rhombohedral C2CuInO6 (R-3) by SevenNet-l3i5 (machine-learned potential) -> formation energy -1.23 eV/atom
As2S3 (arsenic trisulfide), ultrathin sheet, lattice fixed to that of As2Se3 by LDA -> theoretical smallest direct gap 0.717 eV
trigonal MgS4Zn3 (P3m1), (0001) plane strained biaxially by +3% by PBE -> energy relative to the unstrained cell 13.85 meV/atom, mean in-plane stress, positive in tension 3.459 GPa
monoclinic Cu5MgS6 (Cm) by PBE -> density of states within about 0.4 eV of the Fermi level 0.756 states/eV per atom
cubic Cu3O12Sn4 (Im-3) by r²SCAN -> volume 11.5 Å³/atom
tetragonal Al2NiRh (P4/mmm) by SevenNet-0 (machine-learned potential) -> volume 13.0 Å³/atom
TmNiGa (Pnma) by PBE -> volume 17.4 Å³/atom
trigonal GeSn2Te3 (P-3m1), strained +3.6% in shear between [1-100] and [11-20] by PBE -> mean distance to the nearest neighbour 3.082 Å, shortest distance from Ge to its first shell of neighbours 3.010 Å, longest distance from Ge to its first shell of neighbours 3.079 Å
cubic LiAl (lithium aluminide) (Fd-3m), lattice fixed to that of LiGa by RPBE -> density of states within about 0.2 eV of the Fermi level 0.179 states/eV per atom, mean Fermi velocity 5.385 10⁵ m/s
PdPt2Te3 (Cmc21), +1% biaxial strain in the (001) plane by revPBE -> density of states within about 0.4 eV of the Fermi level 0.565 states/eV per atom
BiNbS2Se2, ultrathin sheet, in-plane strain: +3%, biaxial by PBEsol (remark: doubtful) -> ionization energy 5.72 eV
orthorhombic MoRu3Si3Ta2 (Amm2), lattice fixed to that of Zr2MoRu3Si3 by PBEsol (remark: doubtful: the average over energy may be far from the value at the Fermi level itself, and can even change the other way) -> density of states within about 0.2 eV of the Fermi level 0.731 states/eV per atom